## non-crystalline HfO$_2$ carrying 6.7 fluorine atoms per nm² of surface, Si atom (bonded to N and 3 C; one of 2 alike) of intact adsorbed SiMe3(NHSiMe3), surface coverage 0.84 nm⁻²
r2SCAN+rVV10 results
remark: one small patch, and a learned potential made the glass; the surface is metastable, as it has a lower form
bond length Si-N: 1.83 Å
shortest bond length Si-C: 1.86 Å
longest bond length Si-C: 1.88 Å
height above the adsorbate-free surface's top heavy atom: 0.8 Å